[HSEsol] TiO2 in P3121: calculated lowest direct bandgap = 5.044 eV [experimental value: TiO2 (anatase, I41/amd): smallest direct gap = 3.5 eV]
[DFT-PBEsol] MoVC in P3m1: DOS near E_F (about ±0.2 eV) = 0.491 states/eV per atom, mean Fermi velocity ⟨v_F⟩ = 4.570 10⁵ m/s
[MACE-MPA-0 (machine-learned potential)] NbTiO₄ in P4/mmm, +0.8% axial strain in the [001] direction: volume per atom = 10 Å³/atom
[DFT-PBEsol] ZrHf₂TiSi₄ in Pmm2, constrained to the ZrNb₂TiSi₄ lattice (remark: doubtful: the k-mesh, or the interpolation on it, may be too coarse): DOS near E_F (about ±0.2 eV) = 0.436 states/eV per atom
[rev-vdW-DF2] Na₂Ga₂Se₃Te in P3m1: volume per atom = 28 Å³/atom
[PET-MAD-S 1.6 (machine-learned potential)] ordered Ta₀.₅Nb₀.₅N in Imm2: volume per atom = 11 Å³/atom
[DFT-PBEsol] TaTi3Si4 in Pmmm: formation enthalpy = -0.5 eV/atom
[DFT (LDA)] ordered MoAs₀.₇₅P₀.₂₅ in C2: volume per atom = 15 Å³/atom
[HSE06@PBE] ordered Ge₀.₅Si₂.₅N₄ in Pm, +2% biaxial strain parallel to (001), zero out-of-plane strain: calculated E_g = 5.2 eV
[DFT-PBEsol] PbGeSeS3 in P1, on the lattice of SnGeSeS3: calculated E_g = 0.6 eV
[DFT-PBE] In₂GaAs₃ in P3m1: elastic tensor component C44 = 24.85 GPa, Poisson's ratio from the Hill-averaged bulk and shear moduli = 0.273, empirical-model Hv = 4.150 GPa, polycrystalline longitudinal sound velocity = 4.100 km/s, transverse sound velocity v_t of the polycrystalline aggregate = 2.292 km/s, θ_D from elastic constants = 251.0 K
[DFT (r2SCAN)] Sb₂Si₂O₇ in Fd3̄m (remark: doubtful): harmonic mean of the directional hole effective masses = 1.951 m_e